| Crystal | Symmetry | Case | Functional | Remark | Result | expt. |
|---|---|---|---|---|---|---|
| GeSi2N4 | P21/m, #11 | Ga substitutional on Ge (GaGe), 1/4 substitution | RPBE | doubtful: the moment doesn't fit the electron count, so bands are partly filled on this k-mesh | total magnetization of the cell 0.706 Bohr magnetons; largest single-site spin moment (m_max) 0.076 Bohr magnetons | - |
| rocksalt InN | - | neutral In vacancy (VIn), N-rich environment, 32 atoms per supercell | PET-OMAD-S (machine-learned potential) | - | defect formation enthalpy ΔHf 4.1 eV | - |
| ε-TaN | P-62m, #189 | - | PW91 | - | DOS within ~0.2 eV of EF 0.097 states/eV per atom | - |
| (0001) hcp Zn surface | P63/mmc, #194 | 12.4 Å thick layer | MS2 | - | surface energy γ 0.5 J/m² | surface energy 0.575 J/m² (hcp, single crystal, (0001) face, cleavage) |
| (11-20) CuInO2 surface | P3m1, #156 | 3.4 Å thick layer | PBE | - | E_vac − E_CBM 4.3 eV | - |
| α-SnSe | Pnma, #62 | freestanding sheet, 1 layer thick | rev-vdW-DF2 | - | cleavage energy 0.5 J/m² | - |
| IrNiAs | P4/nmm | neutral As-on-Ir antisite, 24-atom cell, from the pure elements | PBE | doubtful: it includes the strain energy of another functional's geometry | defect formation enthalpy ΔHf 1.8 eV | - |
| MnSb2Se4 | P-1, #2 | neutral Se vacancy (VSe) (site 4 of 4), 28-atom host supercell | rVV10 | not the ground state | average outward displacement of the defect's nearest neighbors -0.119 Å; largest displacement magnitude among host-lattice atoms 0.350 Å | - |